DFT results

[ωB97M-V/SMD//B3LYP-D4] third transition state in the aqueous cleavage of the Ge-Ge bond of GeH2(GeH3)-GeH3 (a cluster model of germanium) by F⁻, 2 further explicit waters, etchant at 1 mol/L, direct path with no adduct; at this point: H transfer: central Ge atomic charge (IAO) = 0.71 e, charge of the departing Ge atom in the intrinsic atomic orbital basis = -0.10 e